| compound | system | method | remark | result |
|---|---|---|---|---|
| amorphous mixed oxide of indium, gallium and zinc in the atomic proportions 3:2:1 | O atom (of those within 4 Å) whose 1s level changes most at an O vacancy (charge +2) | r2SCAN with a full core hole | such values missed their lab check; a learned potential made the glass; some sites aren't minima in HSE06; some sites include a lasting rearrangement of the glass | per-atom defect-induced shift of the O K-edge centroid, averaged over the 3 O sites coordinated by 3 In -0.10 eV; ⟨ΔE_centroid⟩ (O K-edge XAS, same atom with defect minus without, mean over the 4 sites bonded to 3 In and 1 Ga) 0.14 eV; per-atom defect-induced shift of the O K-edge centroid, averaged over the 3 O sites coordinated by 4 In 0.08 eV; ⟨ΔE_centroid⟩ (O K-edge XAS, same atom with defect minus without, mean over the 3 sites bonded to 1 In and 2 Ga) -0.23 eV; average defect-induced shift in the spectral centroid of the O K edge, same atom with and without the defect, for the 5 absorbing sites bonded to 1 In, 1 Ga and 1 Zn -0.10 eV; average defect-induced shift in the spectral centroid of the O K edge, same atom with and without the defect, for the 3 absorbing sites bonded to 1 In, 1 Ga and 2 Zn -0.24 eV |
| amorphous In-Ga oxide (In:Ga = 1:2) | O atom (of those within 4 Å) whose 1s level changes most at an O vacancy (charge +2) | r2SCAN with half a core hole | such values missed their lab check; a learned potential made the glass; some sites include a lasting rearrangement of the glass | first-moment (centroid) shift ΔE of the O K-edge absorption versus the same atom in the defect-free host, mean for 37 sites -0.15 eV; defect-induced shift of the O K-edge XAS centroid for the same atom (lowest of 37 sites) -1.04 eV; defect-induced shift of the O K-edge XAS centroid for the same atom (highest of 37 sites) 0.60 eV; 1σ(ΔE_centroid) for O K-edge absorption over 37 sites 0.34 eV; per-atom defect-induced shift of the O K-edge centroid, averaged over the 8 O sites coordinated by 3 Ga 0.04 eV; ⟨ΔE_centroid⟩ (O K-edge XAS, same atom with defect minus without, mean over the 5 sites bonded to 2 In and 1 Ga) 0.00 eV |
| amorphous InGaZnO4 | O atom (of those within 4 Å) whose 1s level changes most at an O vacancy (charge +2) | r2SCAN with a full core hole | such values missed their lab check; a learned potential made the glass; some sites include a lasting rearrangement of the glass | average defect-induced shift in the spectral centroid of the O K edge, same atom with and without the defect, for the 11 absorbing sites bonded to 1 In, 1 Ga and 2 Zn -0.13 eV |